{"formula": "reactant complex of the gas-phase ligand exchange Sc(MeCp)3 + AlCl3 → Sc(MeCp)2Cl + Al(MeCp)Cl2", "case": "singlet", "xc": "PBE0-D3(BJ)//ωB97X-D3(BJ)", "remark": "not checked against measurements", "enthalpy relative to the separated reactants at 298 K [kJ/mol]": -129.5}
{"formula": "low-density amorphous structure of InGaZnO4 at 5.24 grams per cubic centimetre", "case": "In atom (neighbours O at 2.07, 2.08, 2.14, 2.15 and 2.22 Å; nearest metal Zn at 2.98 Å; 6.47 Å from the defect) at an O vacancy holding one H (charge 0; as H on metal; the missing O was bonded to 2 Ga and 1 Zn; nearest metals Ga at 1.7 Å, Zn at 2.0 Å, Ga at 2.3 Å, Zn at 3.0 Å and Zn at 3.4 Å)", "xc": "r²SCAN", "remark": "not checked against measurements; a learned potential made the glass; it may ionize in a larger cell; this method's Ga and In couplings were 30 to 70% too small in two measured radicals; the isotropic part lacks core polarization; this form is never the stable one in HSE06", "Fermi contact term for ¹¹⁵In [MHz]": 85.8, "weakest principal hyperfine coupling to the indium-115 nucleus [MHz]": 84.0, "second-strongest principal hyperfine coupling to the indium-115 nucleus [MHz]": 84.5, "largest-magnitude principal value of the ¹¹⁵In hyperfine tensor [MHz]": 89.0}
{"formula": "β-phase Si3N4 (0001) surface functionalized with OH at 6.0 groups/nm² and NH at 6.0 groups/nm²", "case": "etch step (*N)SiF3 + HF(g) → *NH + SiF4(g) (HF breaking the last Si-N back bond, with a neighbouring group of the surface as the proton's relay; once the site has reacted with 2 HF), 1.50 nm² cell", "xc": "HSE06-D3(BJ)//r2SCAN+rVV10 with a CCSD(T) cluster correction", "remark": "not checked against measurements; a better way to the gas may need less; the surface is metastable, as it has a lower form", "energy required to desorb the volatile reaction product [eV]": 0.37}
{"formula": "amorphous phase of In-Ga-Zn-O with 1:3:2 cation stoichiometry", "case": "Zn atom (bonded to 4 O; 2.58 Å from the defect) at interstitial H (charge -1; as a hydroxyl; nearest metals Zn at 2.6 Å, Zn at 2.7 Å, Ga at 2.7 Å, In at 2.8 Å and Ga at 2.9 Å)", "xc": "LAK on r2SCAN geometries", "remark": "such values missed their lab check; a learned potential made the glass; metals trap two of the electrons, and in HSE06 such forms are almost never as stable as charge +1", "⁶⁷Zn quadrupole coupling C_Q (eQV_zz/h) [MHz]": 29.9}
{"formula": "monoclinic hafnium oxide", "sg": "P21/c", "case": "complex formed by C at the O position and Y at the Hf position (CO–YHf), charge 0, spin 1/2, on the O site with 3 Hf at a mean 2.08 Å, about C1 symmetry, nucleus: Hf with 7 O at 2.05 to 2.22 Å, 3.09 Å from the atom with the most spin", "xc": "PBEsol on HSE06 geometries", "N↑ − N↓ in the atom's Voronoi cell [electrons]": 0.009}
{"formula": "Si(100)-(2×1), with one NH2 and one H on each dimer, and every NH2 on the same side of the row", "case": "recoil ejection of H from the surface, kick along the outward normal to the H atom, which has 1 H-Si bond to the surface and lies 0.89 Å below the highest atom, 1.18 nm² cell at 0 K, one trajectory after a recoil of 3.684 eV", "xc": "r2SCAN molecular dynamics", "normal translational energy En of H at time 2.14 fs [eV]": 2.63, "normal translational energy En of H at time 4.89 fs [eV]": 1.28, "normal translational energy En of H at time 8.94 fs [eV]": 0.58, "normal translational energy En of H at time 14.64 fs [eV]": 0.29}
{"formula": "the reaction Ru(acac)2(CO)2* + O* → Ru(CH3C(O)CHC(CH2)O)(acac)(CO)2* + OH* on Ru(10-11)", "case": "acac: acetylacetonate", "xc": "RPBE//rev-vdW-DF2", "remark": "this method puts whole depositions too far uphill", "ΔE of reaction with adsorbates at infinite separation [eV]": -0.82}
{"formula": "elementary step SiClCH2CHCH2* → SiCH2CHCH2* + Cl* at the Co/Si-terminated (110) surface of CoSi2", "xc": "RPBE//rev-vdW-DF2", "remark": "the surface itself rearranges", "barrier height from the adsorbed reactant to the transition state [eV]": 0.61}
{"formula": "amorphous In-Ga oxide (In:Ga = 1:1)", "case": "In atom (with a share of the trapped electrons; neighbours O at 2.09, 2.13, 2.16 and 2.33 Å; nearest metal In at 3.02 Å; 4.16 Å from the defect) at interstitial H (charge -1; as a hydroxyl; nearest metals Ga at 2.3 Å, In at 2.6 Å, In at 2.7 Å, Ga at 2.7 Å and Ga at 2.7 Å)", "xc": "r²SCAN", "remark": "a learned potential made the glass; metals trap two of the electrons, and in HSE06 such forms are almost never as stable as charge +1; includes a lasting rearrangement of the glass", "defect-induced increase in the s-electron population of the atom's sphere": 0.08}
{"formula": "intermediate in H3O⁺-mediated acid hydrolysis of the In-Sb bond of In(OH)2(H2O)-SbH2, an InSb cluster model, in aqueous solution", "case": "3 further explicit waters, etchant at 1 mol/L, hydrolysis; at this point: with the bond whole and no new group other than water on the metal", "xc": "ωB97M-V/SMD//B3LYP-D4", "Wiberg bond index of the In–Sb bond to the leaving group": 0.54, "IAO charge on the leaving Sb [e]": 0.56}
{"formula": "c-boron nitride", "case": "Sc at the B position (ScB), charge 0", "xc": "r²SCAN", "remark": "such values missed their lab check, which had only other elements", "initial-state B 1s BE shift vs. the perfect crystal (avg. of 11 atoms, 2.6 Å from defect center) [eV]": 0.03, "initial-state B 1s core-level binding energy shift relative to the pristine crystal for an atom 5.1 Å from the defect center [eV]": -0.12}
{"formula": "gas-phase dissociative ionization e⁻ + CoCp(CO)(OH2) → CoCp(OH2) + CO⁺ + 2 e⁻", "xc": "r2SCAN-D4//ωB97X-D3(BJ)", "remark": "not checked against measurements; a ground state's spin is unsure", "thermodynamic threshold energy at 0 K [eV]": 15.77}
{"formula": "monoclinic zirconia", "sg": "P21/c", "case": "Mn at the Zr position (MnZr), charge -2, spin 5/2, about C1 symmetry, nucleus: O with 3 Zr at 2.10 to 2.21 Å and 1 Mn at 2.33 Å, 2.33 Å from the atom with the most spin", "xc": "r2SCAN on HSE06 geometries", "remark": "in a test radical the isotropic part was over 25% off the all-electron value", "isotropic hyperfine interaction with the oxygen-17 nucleus [MHz]": -6.65, "¹⁷O dipolar hyperfine coupling T (A∥ = a_iso + 2T) [MHz]": -1.17}
{"formula": "rutile tin dioxide", "case": "complex formed by N at the O position and Zn at the Sn position (NO–ZnSn), charge -2, spin 1/2, about C2v symmetry, nucleus: N with 1 Zn at 2.06 Å and 2 Sn at 2.08 Å, part of the defect and with the most spin", "xc": "DD-PBE0 on HSE06 geometries", "¹⁴N isotropic hyperfine coupling constant [MHz]": 26.6, "¹⁴N dipolar HFCC A_dip (A∥ = A_iso + 2A_dip) [MHz]": 41.2, "e²Qq/h (¹⁴N) [MHz]": 4.28, "N↑ − N↓ in the atom's Voronoi cell [electrons]": 0.942}
{"formula": "adsorbate-free Pt(111) surface", "case": "ordered monolayer of the carboxylic acid C19H38O2 (R-COOH → RCOO* + ½ H2, R = octadecyl), 5 molecules per nm², 1 per cell", "xc": "optB88-vdW on rev-vdW-DF2 geometries", "remark": "this kind of calculation missed its lab check; such changes were mostly too negative; noisy by about 0.05 eV", "work function change upon coating [eV]": -2.11}
{"formula": "gas-phase protolysis SiH(N(CH3)2)3 + CH3OH → SiH(N(CH3)2)2(OCH3) + HN(CH3)2", "xc": "PW6B95-D3(BJ)//ωB97X-D3(BJ)", "heat of reaction ΔH at 298 K [kJ/mol]": -49.7}
{"formula": "a-SiO2 with a free-OH surface coverage of 1.4 groups/nm²", "case": "etch step (*O)2Si(OH)2 + H2O(g) → (*O)Si(OH)3 + *OH (H2O breaking the Si-O back bond, with a neighbouring group of the surface as the proton's relay; once the site has reacted with 1 H2O), at the Si that starts bonded to O at 1.61, O at 1.63, O at 1.63 and O at 1.64 Å, whose 1.63 Å bond breaks, 1.45 nm² cell", "xc": "HSE06-D3(BJ)//r2SCAN+rVV10 with a ωB97M-V cluster correction", "remark": "r2SCAN+rVV10 missed its lab check on barriers; a higher saddle may lie on the way; one patch of a glass that a learned potential made; one site of one small amorphous model; other bonds change too; the saddle covers only a later part of the step; the saddle covers only part of the step; the surface is metastable, as it has a lower form", "back-reaction barrier from an intermediate [eV]": 1.16}
{"formula": "bare diamond(100), with symmetric dimers (2×1)", "case": "surface C atom (bonded to 3 C, and to Cl of the adsorbate; 0.1 Å above the adsorbate-free surface's top heavy atom) beside reacted SiCl4 (split into Cl3Si (on C) and Cl (on C)), coverage 0.99 per nm²", "xc": "r2SCAN ΔSCF on r2SCAN+rVV10 geometries", "remark": "its lab check passed, but had no case like this; other products may be lower", "EB(C 1s) (adsorbate-free surface E_vac = 0, calibrated to one experimental line) [eV]": 291.96, "C 1s BE shift from the substrate signal [eV]": 1.01, "C 1s XPS shift due to initial-state effects, measured from the substrate's own peak [eV]": 1.17, "core-hole screening contribution to the C 1s BE shift relative to the substrate signal [eV]": -0.16}
{"formula": "Ru(PF3)* on CsCl-structured RuSi(110), Ru/Si-terminated, precovered with 14.4 Si nm⁻²", "case": "0.97 nm² cell", "xc": "r2SCAN+rVV10//rev-vdW-DF2", "remark": "the same calculation in rev-vdW-DF2 missed its lab check on clean surfaces; an adsorbed state may be short-lived", "ΔE_form (ref. Ru(s), HF(g), PH3(g), H2(g)) [eV]": -4.05, "ΔE_ads relative to the clean surface (positive = weaker adsorption) [eV]": -2.49}
{"formula": "corundum (alumina)", "case": "complex formed by N at the O position and Zn at the Al position (NO–ZnAl), charge +1, spin 1/2, about C1 symmetry, nucleus: Al with 5 O at 1.85 to 1.96 Å and 1 N at 1.94 Å, 1.94 Å from the atom with the most spin", "xc": "DD-PBE0 on HSE06 geometries", "remark": "this charge is never the stable one", "quadrupole coupling constant CQ(²⁷Al) [MHz]": -4.66, "N↑ − N↓ in the atom's Voronoi cell [electrons]": 0.000}
{"formula": "amorphous-phase GeSe2", "case": "one HCl molecule, at one cell's lowest site, centred 3.3 Å from the nearest atom of the undisturbed glass, closest contact H to Se 2.26 Å", "xc": "r2SCAN+rVV10", "remark": "not checked against measurements; a learned potential made the glass", "gas insertion energy E_ins (w.r.t. the free gas, negative for binding) [eV]": -0.45, "ZPE correction to the solution energy [eV]": 0.03}
{"formula": "defect complex of W_Zn and H near the interface of amorphous Al2O3 on amorphous InGaZn4O7", "case": "6.9 Å into the amorphous InGaZn4O7 from interface 1", "xc": "TASK", "remark": "one site in one model; the glass itself may hold the carrier; a lower state of another sort isn't counted; not checked against measurements", "+4/+3 trap level above the valence band edge of amorphous InGaZn4O7 [eV]": 1.64}
{"formula": "wurtzite AlN", "sg": "P63mc", "case": "Li on Al's site, charge +1, spin 3/2, about C3v symmetry, nucleus: N with 3 Al at 1.89 to 1.92 Å and 1 Li at 2.09 Å, with the most spin, mean of 3 alike", "xc": "HSE", "¹⁴N principal hyperfine coupling constant (smallest in magnitude) [MHz]": -4.98, "nitrogen-14 hyperfine interaction tensor eigenvalue with the middle absolute value [MHz]": -5.06, "principal ¹⁴N hyperfine coupling constant of largest magnitude [MHz]": 28.6, "core polarisation term of the ¹⁴N isotropic HFCC [MHz]": -11.2}
{"formula": "2H-MoSe2", "sg": "P63/mmc", "case": "interstitial Pd", "xc": "HSE", "nearest-neighbour Pd–Se distance, charge state 0 [angstrom]": 2.33}